We ran RPBE//r²SCAN+rVV10 on an inhibitor layer of aniline (bound by aniline → C6H6N* + H*) on pristine NiSi(010) in the Pnma setting, where b is the smallest lattice parameter (in-plane cell area 1.13 nm²) (remark: r2SCAN+rVV10 missed its lab check on layers' densities and losses; the slab has a lower form) and found that its full-layer coverage, until sites run out or further molecules gain over 1.0 eV less than the first is 1.8 molecules per nm². When randomly placed Mo atoms on Al sites in Al8Mo3 (C2/m) (6.1 per 100 lattice sites, or 8% of the Al sites) is calculated with PBEsol, the ρ_calc is 5.56 g/cm³ and the volume change relative to the perfect crystal with the same number of lattice sites (uncertainty at least 0.5 percentage points) is 0.7 %. We ran HSE06 on O vacancy in the vicinity of the a-InGa3Zn2O8/a-Al2O3 interface (2.8 Å from interface 2 in a-InGa3Zn2O8, coordinated by 3 Ga and 1 Zn) (remark: one site in one model; shallow levels aren't counted; a lower structure may be missing) and found that its stable charge state across the a-InGa3Zn2O8 band gap is 2 e. We ran ωB97M-V//ωB97X-D3(BJ) on the gas-phase fragmentation of the loose ion–neutral complex SeH(NH2)⁻ to H⁻ + Se(NH2) (remark: not checked against measurements) and found that its ΔE_diss(0 K) is 2.14 eV. When a surface Mo atom (bonded to 10 Mo, and to 2 C of the adsorbate; 0.1 Å above the adsorbate-free surface's top heavy atom) beside intact adsorbed PhSH on bare Mo(110) (coverage 0.89 per nm²) is calculated with RPBE ΔSCF on r²SCAN+rVV10 geometries (remark: its lab check passed, but had no case like this; at best metastable, as a reacted form is lower), the EB(Mo 3d5/2) (EF = 0, calibrated to one experimental line) is 227.74 eV and the binding energy offset of the molybdenum 3d5/2 photoemission peak from the substrate's own peak is -0.15 eV. When dissociative electron attachment to gas-phase TiO producing Ti⁻ and O is calculated with CCSD(T)//ωB97X-D3(BJ) (remark: not checked against measurements; some of this molecule's thresholds have a large triples correction), the thermochemical threshold Eth(0 K) is 6.92 eV. We ran TASK on V_O with 2 N substituting for 2 adjacent O, near the amorphous HfO2/amorphous In2O3 interface (z = 5.4 Å into amorphous HfO2, with z = 0 at interface 1) (remark: one site in one model; a nearby site is lower; a lower state of another sort isn't counted; includes a wider rearrangement of the stack; the same calculation in HSE06 missed its lab check) and found that its (+3/+2) charge transition level above the VBM of amorphous In2O3 is 1.95 eV and its (+2/0) charge transition level above the VBM of amorphous In2O3 is 2.02 eV. When Cr on Zn's site in ZnInGaO4 (R3m) is calculated with r²SCAN with HSE06 band edges (remark: a further charge may be stable; this method missed its lab check), the lowest stable charge state is 0.00 e. When F on O's site in amorphous In-Ga-Zn oxide (In:Ga:Zn = 2:1:1) (charge +1, as a fluoride ion, with F bonded to Zn at 2.01 Å, Ga at 2.16 Å, In at 2.17 Å) is calculated with r2SCAN (remark: a learned potential made the glass), the harmonic wavenumber of the highest localised defect vibration (host immobilised) is 403 1/cm and the Bader effective charge of that F is -0.79 e. When Al0.75Sc0.25N (wurtzite), Y content 8.33% of cation sites (no applied stress, one SQS realization with cell contents Al32Sc12Y4N48) is calculated with r2SCAN (remark: not checked against measurements), the cell length a is 3.287 Å and the cell parameter c is 5.047 Å. When a Hf atom (bonded to 5 O at 1.89 to 2.12 Å; 3.5 Å from the defect's centre; 3.4 Å into the amorphous HfO2 from the electrode's outer plane) at La on Hf's site (2.9 Å into the amorphous HfO2 from the electrode's outer plane) in a stack of amorphous HfO2 between TiN(001) electrodes with 5.2 more O per nm² is calculated with LAK ΔSCF on r²SCAN geometries (remark: atoms' shifts narrowly missed their lab check; one small model of the interface; the stack has a lower, rebuilt form; includes a wider rearrangement of the stack; atoms move off their sites; the oxide's binding energies are probably too high), the Hf 4f binding energy relative to gas-phase HfF4 (solid referenced to the Fermi level, gas to the vacuum level) is -9.45 eV. When HfO2:Er (Pca2₁, 12.5% cation-site substitution, 3.12% of O sites vacant for charge balance) (no applied stress, Hf28Er4O62 quasirandom supercell (one configuration), homogeneous reversal via polar-spacer layer interchange) is calculated with PBEsol (remark: not checked against measurements), the switching barrier Eb is 47.2 meV per formula unit, the end-point energy difference of the switching path (final minus initial) at fixed dopant arrangement is 39.7 meV per formula unit and the half of the polarisation reversal 2P_s along the c-axis is 43.0 μC/cm².